Calculated properties

Within MACE-MPA-0 (machine-learned potential), FeRh4ZnSn2 [P4/mmm] (remark: not the ground state) is found to have an isotropic shear modulus μ (Hill approximation) of 37.22 GPa, an E_VRH of 104.1 GPa, a stiffness matrix element C11 of 240.1 GPa, a stiffness matrix element C12 of 102.0 GPa, a stiffness matrix element C13 of 168.1 GPa and a stiffness matrix element C33 of 176.6 GPa.
Within PBEsol+DMFT, Co2NiCu [P21/m] (+1.5% uniaxial strain along [100]) is found to have a largest screened d-shell local moment in the paramagnetic phase of 0.997 μB, a maximum instantaneous local moment of a d shell of 1.642 μB and a quasiparticle mass enhancement of 2.470.